First-principles data

[SOGGA11] orthorhombic Zn₃SSe₂ (Cmc2₁): energy of formation = -0.6 eV/atom